Calculated properties

With r2SCAN, we obtain for a neutral N vacancy (next to 3 In and 1 Y) in YIn6GaN8 (space group P-42m) (32-atom cell, from the pure elements) a defect formation energy of 1.87 eV.
Calculations on Vac_Bi^0 in Pd5BiSe (space group P4/mmm, #123) (28-atom cell, from the pure elements) with PBEsol yield a defect formation energy of 2.33 eV.